Computed values

Calculations on cubic CdO (cadmium monoxide) [Fm3̄m, no. 225] with BLYP (remark: doubtful: it includes the strain energy of another functional's geometry) yield an energy of formation of -0.98 eV per atom. When it is measured, the formation enthalpy is -258.35 kJ/mol (single crystal, 298 K).
Calculations on Ca3La [Pm-3m] with PBE+D3(BJ) (remark: doubtful: it includes the strain energy of another functional's geometry) yield an energy of formation of 0.12 eV per atom.